gaseous Hf(SH)4⁻, doublet, anion of: tetrakis(sulfanyl)hafnium
functional: ωB97X-D3(BJ)
vibrational zero-point energy: 0.952 eV

He–Be pair (neutral atoms, isolated), lowest-energy state found, with respect to the isolated atoms
functional: scalar-relativistic Hartree-Fock
remark: not checked against measurements
potential energy of interaction with the atoms 0.6 Å apart: 24.91 eV
potential energy of interaction with the atoms 0.7 Å apart: 14.96 eV
potential energy of interaction with the atoms 0.8 Å apart: 9.297 eV
potential energy of interaction with the atoms 0.9 Å apart: 6.081 eV
potential energy of interaction with the atoms 1 Å apart: 4.263 eV
potential energy of interaction with the atoms 1.1 Å apart: 3.245 eV

unimolecular decomposition of GeFCl3(g) to GeFCl2(g) and Cl(g)
functional: CCSD(T)//ωB97X-D3(BJ)
remark: not checked against measurements
BDE at 0 K: 3.92 eV

ZnInGaO4 (indium gallium zinc oxide) (space group No. 160), Mn(Zn) defect, Δμi = 0 for all elements, relative to the elemental phases
functional: hybrid DFT (HSE06)
remark: a hybrid suits this metal reservoir poorly; not checked against measurements
formation energy (EF = Eg/2): -1.87 eV
defect charge state q (EF at midgap): 1 e
E_f(q = +3, EF = E_VBM): -4.60 eV
E_f(q = +2, EF = E_VBM): -4.11 eV
E_f(q = +1, EF = E_VBM): -3.38 eV
E_f(q = 0, EF = E_VBM): -1.20 eV

ALD surface step TiCl2* + H* → TiCl* + HCl* on the Al-terminated γ-TiAl(110) slab
functional: optB88-vdW//rev-vdW-DF2
remark: the same calculation in rev-vdW-DF2 missed its lab check
activation barrier with respect to the separately adsorbed reactants: 2.48 eV

sinoite (disilicon dinitride oxide), Ti(Si) defect, minimum-energy configuration at every charge state
functional: DFT (r2SCAN)
remark: not checked against measurements
V_rel (q = 0): 8.7 Å3
strain derivative of the formation energy in charge state 0 under tensile biaxial strain in the (001) plane: -137 meV/%
strain derivative of the defect formation energy under uniaxial tension along [100], charge state 0: -71 meV/%

gas-phase reaction GaMeF2 → GaF2 + Me
functional: ωB97M-V//PBE0-D3(BJ)
remark: not checked against measurements
BDE_298: 325.9 kJ mol⁻¹
Gibbs free energy of reaction at 298 K and 1 bar: 282 kJ mol⁻¹
Gibbs free energy of reaction at 500 K and 1 bar: 251 kJ mol⁻¹
Gibbs free energy of reaction at 700 K and 1 bar: 220 kJ mol⁻¹

bare monoclinic HfO2(001), ordered monolayer of the carboxylic acid C3H6O2 (R-COOH → RCOO* + H*, R = ethyl, H* on a surface anion)
functional: optB88-vdW on rev-vdW-DF2 geometries
remark: this kind of calculation missed its lab check; at one density or more, includes a rearrangement of the surface
molecular surface concentration (2.53 or 3.79, whichever has the lower energy per molecule): 2.53 molecules/nm²

Mg-doped layered hexagonal ZnO (33.3% of cation sites, layers held flat), +1% biaxial strain relative to the wurtzite phase's (0001) plane, one Zn32Mg16O48 SQS cell
functional: r²SCAN+rVV10
cell volume normalized per cation site: 21.35 Å3
c-to-a ratio: 1.409
mean of the two in-plane normal stresses (positive in tension): -17.3 GPa

clean TiN(100), TiCl4 adsorbed, A = 1.16 nm² per cell
functional: r²SCAN+rVV10
difference in cell dipole moment, after minus before adsorption (positive if its positive end points outward): -0.81 e Å
ΔWF upon adsorption: 1.21 eV
ZPE correction to the adsorption energy: 0.05 eV
entropy change on adsorption (harmonic approximation, 250 °C, 1 bar): -201 J/(mol K)

clean Ir(111), surface Ir atom (bonded to H and 9 Ir, and to C of the adsorbate; level with the adsorbate-free surface's top heavy atom; one of 2 alike) beside reacted SiMe3(NHSiMe3) (split into C4H13NSi2 (on Ir) and 2 × CH3 (on Ir)), 0.98 nm⁻² coverage
functional: RPBE ΔSCF on r²SCAN+rVV10 geometries
remark: its lab check passed, but had no case like this; other products may be lower
EB(Ir 4f7/2) (EF = 0, calibrated to one experimental line): 60.84 eV
XPS chemical shift of Ir 4f7/2 from the substrate component: 0.03 eV

H-terminated Si(111) (one H per top Si atom) with 1.7 H per nm² additionally adsorbed, removal of one surface atom as SiH4(g), surface area of 1.15 nm² per cell
functional: rev-vdW-DF2//r²SCAN+rVV10
remark: not checked against measurements; a rebuilt layer, which a real surface needn't reach; an upper bound
lowest-energy removal cost among the sites examined, any ligands taken off the surface: 3.37 eV

regular bond between two silicon atoms near the Si(001)/Si4O5N2 interface, 0.1 Å into the amorphous Si4O5N2 from interface 2, total charge +1, reaction: Si-H-Si → Si-Si + H on a nearby anion
functional: r²SCAN + harmonic transition-state theory
remark: one path at one site in one model; an end point may not be fully relaxed; more than one step, with one saddle converged; the products have a lower arrangement; only H's modes are counted; no tunnelling; not checked against measurements
kinetic isotope effect on the reverse rate constant, kH/kD, at 125 °C: 5.1
kinetic isotope effect on the reverse rate constant, kH/kD, at 400 °C: 2.7

Ti-doped polar orthorhombic Hf0.5Zr0.5O2 (Pca2₁) with Ti on 6.25% of cation sites, ε_biax = +3%, (001) film, one Hf15Zr15Ti2O64 SQS, monodomain, axes: 1 long, 3 along P (P = 0 in fluorite)
functional: DFT (LDA)
remark: not checked against measurements
elastic modulus C11: 198 GPa
elastic modulus C22: 348 GPa
elastic modulus C33: 334 GPa
elastic modulus C23: 107 GPa
elastic modulus C13: 64 GPa
elastic modulus C12: 46 GPa

(0001)-oriented wurtzite-type Al0.67Sc0.33N between Ru(0001) electrodes at zero bias, film thickness 6 cation layers, ordered zigzag chains of the minor cation, hcp Ru constrained to the film's in-plane lattice, abrupt junctions, one domain
functional: PBEsol with a finer k-mesh on r²SCAN+rVV10 geometries
remark: the same calculation in HSE06 missed its lab check; the film is so thin that its interfaces distort its middle
Φn (P pointing away from the interface): 1.00 eV
electron injection barrier at the electrode to which the polarization points: 1.46 eV
hole barrier height for polarization directed away from the interface: 1.75 eV
Schottky barrier for holes ΦBp (P toward the contact): 1.29 eV

SiCl2I2* on Si-terminated TiSi(210) (cell axes b < c < a)
functional: rev-vdW-DF2
remark: an adsorbate has partly split; some starts fell apart, so it may be short-lived
ΔE_ZPE upon adsorption: -0.01 eV
net atoms-in-molecules (AIM) charge of the adsorbate: -0.95 e
work-function difference between the surface with and without the adsorbate, one adsorbate per 0.97 nm²: 0.32 eV
top harmonic vibrational frequency of the adsorbed species: 492 cm⁻¹